| compound | symmetry | system | functional | remark | resistivity at 300 K [μΩ cm] | experiment |
|---|---|---|---|---|---|---|
| D022 Al₃Ta | I4/mmm | at 3 GPa | GGA-PBEsol | doubtful | 21.9 | Al3Ta (I4/mmm) at ambient pressure: resistivity 141.9 μΩ cm |